DFT results

FePt12Ga3 (P4/mmm) / r2SCAN / DOS(EF) 0.63 per eV per atom